First-principles data

compound; case; method; remark; segregation energy from a substitutional site in bulk Mo (negative if bound) [eV]
V at the Σ11 (332)[1-10] symmetric tilt grain boundary in bcc Mo; substituting for Mo 1.9 Å from the boundary plane, one solute atom per 0.93 nm²; r2SCAN; this method missed its lab check; 0.09